r2SCAN gives an O atom (bonded to 1 In, 1 Ga and 2 Zn; 3.23 Å from the defect) at interstitial H (charge -1; as a hydroxyl; nearest metals In at 2.6 Å, In at 2.6 Å, Zn at 2.8 Å, In at 2.9 Å and Zn at 3.1 Å) in amorphous phase of In-Ga-Zn-O with 2:1:2 cation stoichiometry (remark: not checked against measurements; a learned potential made the glass; it may ionize in a larger cell; metals trap two of the electrons, and in HSE06 such forms are almost never as stable as charge +1; without the cell's charged background, about 0.2 eV higher per unit of positive charge; with the core hole its sign may differ) an initial-state O 1s binding-energy shift (relative to its element's mean in the defect-free film) of 0.71 eV and an initial-state O 1s binding-energy shift (relative to the same atom without the defect) of -0.03 eV. r2SCAN gives an O atom (bonded to 3 In and 1 Ga; 3.48 Å from the defect) at an O vacancy (charge 0; the missing O was bonded to 3 In; nearest metals In at 1.6 Å, In at 1.8 Å, In at 2.3 Å, Ga at 3.6 Å and In at 3.8 Å) in amorphous indium gallium oxide with an atomic In:Ga ratio of 3:1 (remark: not checked against measurements; a learned potential made the glass; with the core hole its sign may differ) an initial-state O 1s binding-energy shift (relative to its element's mean in the defect-free film) of 0.21 eV and an initial-state O 1s binding-energy shift (relative to the same atom without the defect) of -0.01 eV. r2SCAN predicts that an O atom (bonded to 1 In and 2 Ga; 3.52 Å from the defect) at an O vacancy (charge +2; the missing O was bonded to 2 Ga and 2 Zn; nearest metals Ga at 2.1 Å, Zn at 2.2 Å, Zn at 2.3 Å, Ga at 2.4 Å and In at 3.4 Å) in amorphous InGaZnO$_4$ cooled from the melt at 3 K/ps (remark: not checked against measurements; a learned potential made the glass; without the cell's charged background, about 0.2 eV higher per unit of positive charge; with the core hole its sign may differ) has an initial-state O 1s binding-energy shift (relative to its element's mean in the defect-free film) of 0.07 eV and an initial-state O 1s binding-energy shift (relative to the same atom without the defect) of 0.40 eV. r2SCAN predicts that an O atom (bonded to 4 Zn; 2.71 Å from the defect) at an O vacancy (charge 0; the missing O was bonded to 1 Ga and 3 Zn; nearest metals Ga at 1.6 Å, Zn at 1.7 Å, Zn at 2.6 Å, Zn at 2.8 Å and Ga at 3.2 Å) in amorphous gallium zinc oxide with an atomic Ga:Zn ratio of 1:5 (remark: not checked against measurements; a learned potential made the glass; with the core hole its sign may differ) has an initial-state O 1s binding-energy shift (relative to its element's mean in the defect-free film) of 0.23 eV and an initial-state O 1s binding-energy shift (relative to the same atom without the defect) of 0.28 eV. r2SCAN predicts that an O atom (bonded to 3 Ga; 3.74 Å from the defect) at an O vacancy holding two H (charge +2; as one H on metal and a hydroxyl; the missing O was bonded to 2 Ga and 1 Zn; nearest metals Ga at 1.9 Å, Ga at 2.2 Å, Zn at 2.6 Å, Ga at 3.0 Å and Ga at 3.6 Å) in amorphous phase of In-Ga-Zn-O with 1:4:1 cation stoichiometry (remark: not checked against measurements; a learned potential made the glass; without the cell's charged background, about 0.2 eV higher per unit of positive charge; with the core hole its sign may differ) has an initial-state O 1s binding-energy shift (relative to its element's mean in the defect-free film) of 0.59 eV and an initial-state O 1s binding-energy shift (relative to the same atom without the defect) of 0.02 eV. r2SCAN predicts that an O atom (bonded to 4 Zn; 3.05 Å from the defect) at interstitial H (charge -1; as a hydroxyl; nearest metals Zn at 2.5 Å, Zn at 2.6 Å, Zn at 2.6 Å, Zn at 2.7 Å and In at 2.7 Å) in amorphous indium zinc oxide with an atomic In:Zn ratio of 1:5 (remark: not checked against measurements; a learned potential made the glass; it may ionize in a larger cell; metals trap two of the electrons, and in HSE06 such forms are almost never as stable as charge +1; includes a lasting rearrangement of the glass; without the cell's charged background, about 0.2 eV higher per unit of positive charge; with the core hole its sign may differ) has an initial-state O 1s binding-energy shift (relative to its element's mean in the defect-free film) of 0.01 eV and an initial-state O 1s binding-energy shift (relative to the same atom without the defect) of 0.01 eV. r2SCAN gives an O atom (bonded to 2 In and 2 Zn; 2.82 Å from the defect) at interstitial H (charge -1; as H on metal; nearest metals In at 1.8 Å, Zn at 1.9 Å, Zn at 2.1 Å, In at 2.9 Å and In at 2.9 Å) in amorphous indium zinc oxide with an atomic In:Zn ratio of 1:2 (remark: not checked against measurements; a learned potential made the glass; usually not the lowest form at this charge; without the cell's charged background, about 0.2 eV higher per unit of positive charge; with the core hole its sign may differ) an initial-state O 1s binding-energy shift (relative to its element's mean in the defect-free film) of 0.03 eV and an initial-state O 1s binding-energy shift (relative to the same atom without the defect) of 0.10 eV. r2SCAN predicts that interstitial H (charge +1) in amorphous In-Ga-Zn oxide (In:Ga:Zn = 3:1:2) (remark: not checked against measurements; a learned potential made the glass; without the cell's charged background, about 0.2 eV higher per unit of positive charge; with the core hole its sign may differ; some sites aren't minima in HSE06; some sites include a lasting rearrangement of the glass) has an initial-state O 1s binding-energy shift (averaged over the O other than a hydroxyl's within 4 Å of the defect, relative to the same atoms without it, mean over 29 sites) of 0.07 eV, an initial-state O 1s binding-energy shift (averaged over the O other than a hydroxyl's within 4 Å of the defect, relative to the same atoms without it, lowest of 29 sites) of -0.08 eV and an initial-state O 1s binding-energy shift (averaged over the O other than a hydroxyl's within 4 Å of the defect, relative to the same atoms without it, highest of 29 sites) of 0.26 eV. r2SCAN gives an O atom (bonded to 3 In; 2.73 Å from the defect) at interstitial H (charge -1; as H on metal; nearest metals In at 1.8 Å, In at 1.9 Å, In at 3.1 Å, In at 3.3 Å and Ga at 3.4 Å) in amorphous phase of In-Ga-Zn-O with 3:1:1 cation stoichiometry (remark: not checked against measurements; a learned potential made the glass; usually not the lowest form at this charge; without the cell's charged background, about 0.2 eV higher per unit of positive charge; with the core hole its sign may differ) an initial-state O 1s binding-energy shift (relative to its element's mean in the defect-free film) of -0.72 eV and an initial-state O 1s binding-energy shift (relative to the same atom without the defect) of -0.41 eV. r2SCAN predicts that an O atom (bonded to 2 In and 1 Ga; 3.11 Å from the defect) at an O vacancy (charge +2; the missing O was bonded to 2 In and 2 Ga; nearest metals Ga at 2.1 Å, In at 2.3 Å, Ga at 2.4 Å, In at 2.7 Å and Ga at 3.3 Å) in amorphous phase of In-Ga-Zn-O with 2:3:1 cation stoichiometry (remark: not checked against measurements; a learned potential made the glass; without the cell's charged background, about 0.2 eV higher per unit of positive charge; with the core hole its sign may differ) has an initial-state O 1s binding-energy shift (relative to its element's mean in the defect-free film) of -0.31 eV and an initial-state O 1s binding-energy shift (relative to the same atom without the defect) of 0.13 eV. r2SCAN predicts that an O atom (bonded to 3 In and 1 Zn; 3.28 Å from the defect) at an O vacancy holding one H (charge +1; as H on metal; the missing O was bonded to 2 In and 2 Zn; nearest metals Zn at 1.8 Å, In at 2.2 Å, In at 2.2 Å, Zn at 2.9 Å and Zn at 3.5 Å) in amorphous phase of In-Ga-Zn-O with 5:1:3 cation stoichiometry (remark: not checked against measurements; a learned potential made the glass; without the cell's charged background, about 0.2 eV higher per unit of positive charge; with the core hole its sign may differ) has an initial-state O 1s binding-energy shift (relative to its element's mean in the defect-free film) of 0.36 eV and an initial-state O 1s binding-energy shift (relative to the same atom without the defect) of 0.06 eV. r2SCAN gives an O atom (bonded to 1 Ga and 3 Zn; to 1 Ga and 2 Zn without the defect; 3.11 Å from the defect) at an O vacancy holding one H (charge +1; as H on metal; the missing O was bonded to 1 In and 2 Zn; nearest metals Zn at 1.7 Å, Zn at 1.7 Å, Zn at 2.8 Å, In at 3.0 Å and In at 3.3 Å) in amorphous phase of In-Ga-Zn-O with 1:1:4 cation stoichiometry (remark: not checked against measurements; a learned potential made the glass; includes a lasting rearrangement of the glass; without the cell's charged background, about 0.2 eV higher per unit of positive charge; with the core hole its sign may differ) an initial-state O 1s binding-energy shift (relative to its element's mean in the defect-free film) of -0.33 eV and an initial-state O 1s binding-energy shift (relative to the same atom without the defect) of 0.16 eV. r2SCAN gives an O atom (bonded to 2 Ga and 1 Zn; 3.16 Å from the defect) at an O vacancy holding two H (charge +2; as one H on metal and a hydroxyl; the missing O was bonded to 2 Ga and 1 Zn; nearest metals Ga at 1.9 Å, Ga at 1.9 Å, Ga at 3.5 Å, Zn at 3.8 Å and Ga at 3.8 Å) in amorphous gallium zinc oxide with an atomic Ga:Zn ratio of 1:1 (remark: not checked against measurements; a learned potential made the glass; includes a lasting rearrangement of the glass; without the cell's charged background, about 0.2 eV higher per unit of positive charge; with the core hole its sign may differ) an initial-state O 1s binding-energy shift (relative to its element's mean in the defect-free film) of 0.22 eV and an initial-state O 1s binding-energy shift (relative to the same atom without the defect) of 0.14 eV. r2SCAN gives an O atom (bonded to 1 In and 2 Ga; 3.10 Å from the defect) at interstitial H (charge -1; as a hydroxyl; nearest metals Ga at 2.2 Å, Ga at 2.4 Å, In at 2.7 Å, In at 3.0 Å and Ga at 3.2 Å) in amorphous indium gallium oxide with an atomic In:Ga ratio of 1:5 (remark: not checked against measurements; a learned potential made the glass; metals trap two of the electrons, and in HSE06 such forms are almost never as stable as charge +1; includes a lasting rearrangement of the glass; without the cell's charged background, about 0.2 eV higher per unit of positive charge; with the core hole its sign may differ) an initial-state O 1s binding-energy shift (relative to its element's mean in the defect-free film) of 0.71 eV and an initial-state O 1s binding-energy shift (relative to the same atom without the defect) of 0.16 eV. r2SCAN gives an O atom (bonded to 4 In; 3.03 Å from the defect) at an O vacancy with one H 4.3 Å away (charge -1; as H on metal; the missing O was bonded to 2 In and 1 Ga; the metals nearest to the vacant site are In at 1.8 Å, In at 2.0 Å, In at 2.2 Å, In at 2.3 Å and In at 3.8 Å) in amorphous indium gallium oxide with an atomic In:Ga ratio of 2:1 (remark: not checked against measurements; a learned potential made the glass; it may ionize in a larger cell; metals trap two of the electrons, and in HSE06 such forms are almost never as stable as charge +1; without the cell's charged background, about 0.2 eV higher per unit of positive charge; with the core hole its sign may differ) an initial-state O 1s binding-energy shift (relative to its element's mean in the defect-free film) of 0.68 eV and an initial-state O 1s binding-energy shift (relative to the same atom without the defect) of -0.01 eV. r2SCAN predicts that an O atom (bonded to 3 Ga; 3.66 Å from the defect) at an O vacancy holding two H (charge +2; as one H on metal and a hydroxyl; the missing O was bonded to 2 Ga and 2 Zn; nearest metals Ga at 1.9 Å, Zn at 1.9 Å, Ga at 2.4 Å, Zn at 2.5 Å and Zn at 3.3 Å) in amorphous gallium zinc oxide with an atomic Ga:Zn ratio of 2:1 (remark: not checked against measurements; a learned potential made the glass; without the cell's charged background, about 0.2 eV higher per unit of positive charge; with the core hole its sign may differ) has an initial-state O 1s binding-energy shift (relative to its element's mean in the defect-free film) of -0.05 eV and an initial-state O 1s binding-energy shift (relative to the same atom without the defect) of 0.12 eV. r2SCAN gives an O atom (bonded to 4 In; 3.51 Å from the defect) at an O vacancy holding two H (charge +2; as one H on metal and a hydroxyl; the missing O was bonded to 4 In; nearest metals In at 2.0 Å, In at 2.3 Å, In at 2.4 Å, In at 2.9 Å and In at 4.0 Å) in amorphous In2O3 (remark: not checked against measurements; a learned potential made the glass; without the cell's charged background, about 0.2 eV higher per unit of positive charge; with the core hole its sign may differ) an initial-state O 1s binding-energy shift (relative to its element's mean in the defect-free film) of -0.07 eV and an initial-state O 1s binding-energy shift (relative to the same atom without the defect) of 0.08 eV. r2SCAN predicts that an O vacancy holding two H (charge +2) in amorphous phase of In-Ga-Zn-O with 1:3:6 cation stoichiometry (remark: not checked against measurements; a learned potential made the glass; without the cell's charged background, about 0.2 eV higher per unit of positive charge; with the core hole its sign may differ; some sites aren't minima in HSE06; some sites include a lasting rearrangement of the glass) has an initial-state O 1s binding-energy shift (averaged over the O other than a hydroxyl's within 4 Å of the defect, relative to the same atoms without it, mean over 8 sites) of 0.19 eV, an initial-state O 1s binding-energy shift (averaged over the O other than a hydroxyl's within 4 Å of the defect, relative to the same atoms without it, lowest of 8 sites) of 0.15 eV and an initial-state O 1s binding-energy shift (averaged over the O other than a hydroxyl's within 4 Å of the defect, relative to the same atoms without it, highest of 8 sites) of 0.23 eV. r2SCAN gives an O atom (bonded to 4 In; 2.91 Å from the defect) at an O vacancy (charge +2; the missing O was bonded to 3 In; nearest metals In at 2.0 Å, In at 2.3 Å, Zn at 3.3 Å, In at 3.3 Å and In at 3.6 Å) in amorphous indium zinc oxide with an atomic In:Zn ratio of 2:1 (remark: not checked against measurements; a learned potential made the glass; the structure isn't a minimum in HSE06; includes a lasting rearrangement of the glass; without the cell's charged background, about 0.2 eV higher per unit of positive charge; with the core hole its sign may differ) an initial-state O 1s binding-energy shift (relative to its element's mean in the defect-free film) of -0.20 eV and an initial-state O 1s binding-energy shift (relative to the same atom without the defect) of -0.14 eV. r2SCAN gives an O atom (bonded to 3 Ga; 3.01 Å from the defect) at an O vacancy holding two H (charge +2; as one H on metal and a hydroxyl; the missing O was bonded to 2 Ga and 1 Zn; nearest metals Ga at 1.8 Å, Ga at 2.1 Å, Zn at 2.5 Å, Ga at 2.9 Å and Ga at 3.1 Å) in amorphous gallium zinc oxide with an atomic Ga:Zn ratio of 5:1 (remark: not checked against measurements; a learned potential made the glass; without the cell's charged background, about 0.2 eV higher per unit of positive charge; with the core hole its sign may differ) an initial-state O 1s binding-energy shift (relative to its element's mean in the defect-free film) of 0.67 eV and an initial-state O 1s binding-energy shift (relative to the same atom without the defect) of 0.06 eV. r2SCAN predicts that an O atom (bonded to 2 In, 1 Ga and 1 Zn; 3.20 Å from the defect) at an O vacancy holding two H (charge +2; as one H on metal and a hydroxyl; the missing O was bonded to 1 In, 1 Ga and 1 Zn; nearest metals Zn at 1.9 Å, Ga at 2.1 Å, In at 2.9 Å, Ga at 3.3 Å and Ga at 3.3 Å) in amorphous phase of In-Ga-Zn-O with 1:2:1 cation stoichiometry (remark: not checked against measurements; a learned potential made the glass; without the cell's charged background, about 0.2 eV higher per unit of positive charge; with the core hole its sign may differ) has an initial-state O 1s binding-energy shift (relative to its element's mean in the defect-free film) of 0.03 eV and an initial-state O 1s binding-energy shift (relative to the same atom without the defect) of 0.16 eV. r2SCAN gives an O atom (bonded to 2 In and 1 Ga; 3.03 Å from the defect) at interstitial H (charge -1; as a hydroxyl; nearest metals Ga at 2.3 Å, In at 2.5 Å, Ga at 2.5 Å, In at 2.6 Å and In at 2.9 Å) in amorphous In-Ga-Zn oxide (In:Ga:Zn = 3:2:1) (remark: not checked against measurements; a learned potential made the glass; metals trap two of the electrons, and in HSE06 such forms are almost never as stable as charge +1; includes a lasting rearrangement of the glass; without the cell's charged background, about 0.2 eV higher per unit of positive charge; with the core hole its sign may differ) an initial-state O 1s binding-energy shift (relative to its element's mean in the defect-free film) of -0.51 eV and an initial-state O 1s binding-energy shift (relative to the same atom without the defect) of -0.14 eV. r2SCAN gives an O atom (bonded to 4 Zn; 3.38 Å from the defect) at an O vacancy (charge +2; the missing O was bonded to 4 Zn; nearest metals Zn at 2.4 Å, Zn at 2.5 Å, Zn at 2.7 Å, Zn at 2.8 Å and Zn at 3.2 Å) in amorphous gallium zinc oxide with an atomic Ga:Zn ratio of 1:2 (remark: not checked against measurements; a learned potential made the glass; without the cell's charged background, about 0.2 eV higher per unit of positive charge; with the core hole its sign may differ) an initial-state O 1s binding-energy shift (relative to its element's mean in the defect-free film) of -0.01 eV and an initial-state O 1s binding-energy shift (relative to the same atom without the defect) of 0.10 eV. r2SCAN gives an O atom (neighbours Ga at 1.86 Å (which has 4 O), Ga at 1.92 Å (3 O), Ga at 1.92 Å (5 O); 3.08 Å from the defect) at an O vacancy holding one H (charge -1; as H on metal; the missing O was bonded to 3 Ga; nearest metals Ga at 1.5 Å, Ga at 1.8 Å, Ga at 2.2 Å, Ga at 3.3 Å and Ga at 3.4 Å) in amorphous Ga2O3 (remark: not checked against measurements; a learned potential made the glass; metals trap two of the electrons; without the cell's charged background, about 0.2 eV higher per unit of positive charge; with the core hole its sign may differ) an initial-state O 1s binding-energy shift (relative to its element's mean in the defect-free film) of -0.08 eV and an initial-state O 1s binding-energy shift (relative to the same atom without the defect) of -0.45 eV. r2SCAN gives an O atom (bonded to 4 Zn; 3.27 Å from the defect) at an O vacancy (charge +2; the missing O was bonded to 2 In and 2 Zn; nearest metals Zn at 2.1 Å, Zn at 2.5 Å, In at 2.5 Å, Zn at 2.9 Å and In at 2.9 Å) in amorphous indium zinc oxide with an atomic In:Zn ratio of 1:3 (remark: not checked against measurements; a learned potential made the glass; includes a lasting rearrangement of the glass; without the cell's charged background, about 0.2 eV higher per unit of positive charge; with the core hole its sign may differ) an initial-state O 1s binding-energy shift (relative to its element's mean in the defect-free film) of 0.39 eV and an initial-state O 1s binding-energy shift (relative to the same atom without the defect) of 0.19 eV. r2SCAN gives an O atom (bonded to 2 In and 1 Ga; 3.36 Å from the defect) at an O vacancy holding one H (charge -1; as H on metal; the missing O was bonded to 4 In; nearest metals In at 1.8 Å, In at 2.1 Å, In at 2.5 Å, In at 2.5 Å and Ga at 3.4 Å) in amorphous In-Ga-Zn oxide (In:Ga:Zn = 4:1:1) (remark: not checked against measurements; a learned potential made the glass; it may ionize in a larger cell; metals trap two of the electrons, and in HSE06 such forms are almost never as stable as charge +1; without the cell's charged background, about 0.2 eV higher per unit of positive charge; with the core hole its sign may differ) an initial-state O 1s binding-energy shift (relative to its element's mean in the defect-free film) of 0.15 eV and an initial-state O 1s binding-energy shift (relative to the same atom without the defect) of -0.08 eV. r2SCAN predicts that an O atom (bonded to 3 In and 1 Ga; 3.17 Å from the defect) at an O vacancy holding one H (charge +1; as H on metal; the missing O was bonded to 2 In and 2 Ga; nearest metals Ga at 1.6 Å, In at 2.2 Å, In at 2.3 Å, Ga at 2.6 Å and Ga at 3.6 Å) in amorphous indium gallium oxide with an atomic In:Ga ratio of 1:1 (remark: not checked against measurements; a learned potential made the glass; without the cell's charged background, about 0.2 eV higher per unit of positive charge; with the core hole its sign may differ) has an initial-state O 1s binding-energy shift (relative to its element's mean in the defect-free film) of -0.17 eV and an initial-state O 1s binding-energy shift (relative to the same atom without the defect) of 0.09 eV.